low-k organosilicate glass (SiCOH) with a 2:3 CH3:Si ratio (Si27C18O45H54 supercell), one N2 molecule, most stable site in a single supercell, center 3.12 Å from the nearest unperturbed host atom, shortest guest–host distance d(N–H) = 2.66 Å, static | r2SCAN+rVV10 (remark: the glass is a bond-switching model) | highest harmonic frequency of the guest (host atoms fixed) 2500 cm^-1 | 2nd highest harmonic vibrational wavenumber of the guest in the rigid glass 110 cm^-1 | harmonic vibrational frequency of the guest's 3rd highest mode with the glass atoms frozen 90 cm^-1 | 4th largest harmonic wavenumber of the guest species with the host immobilized 80 cm^-1 | 5th largest harmonic wavenumber of the guest species with the host immobilized 70 cm^-1 | 6th largest harmonic wavenumber of the guest species with the host immobilized 50 cm^-1
amorphous phosphosilicate with a 1:8 phosphorus-to-silicon atom ratio (represented by Si32P4O74), one CO molecule, at the top of the barrier for crossing a ring of 8 Si and 8 O at one periodic cell's bottleneck, centred 1.76 Å from the nearest atom of the undisturbed structure, closest gas–glass contact C–O 2.41 Å | r2SCAN+rVV10 (remark: the glass is a bond-switching model) | highest harmonic frequency of the guest (host atoms fixed) 2140 cm^-1 | 2nd highest harmonic vibrational wavenumber of the guest in the rigid glass 310 cm^-1 | harmonic vibrational frequency of the guest's 3rd highest mode with the glass atoms frozen 270 cm^-1 | 4th largest harmonic wavenumber of the guest species with the host immobilized 190 cm^-1 | 5th largest harmonic wavenumber of the guest species with the host immobilized 130 cm^-1